Calculated properties

| crystal | space group | system | theory | remark | midgap formation energy [eV] |
|---|---|---|---|---|---|
| P4Zn | No. 92 | Ge incorporated on the P sublattice (Ge(P)), Wyckoff site 8b, x = 0.07, y = 0.68, z = 0.8, growth conditions minimizing the defect formation energy | r2SCAN with HSE06 band edges | - | 0.51 |
| AgAlCd2O4 | No. 121 | H interstitial defect (H(i)), assuming phase equilibrium with the bulk decomposition products | r2SCAN with HSE06 band edges | - | 0.15 |
| Ga2S3 | No. 44 | antisite Ga on the S sublattice (Ga(S)), 4d site at (0, 0.33, 0.24), at the chemical potential limit giving the lowest defect formation energy | r2SCAN with HSE06 band edges | further charges may be stable | 2.64 |
| β-O5V2 | No. 11 | Fe incorporated on the vanadium sublattice (Fe(V)), Wyckoff 2e, x = 0.2, y = 0.25, z = 0.4, equilibrated with the competing phases the compound would decompose into | r2SCAN+rVV10 with HSE06 band edges | further charges may be stable | 2.23 |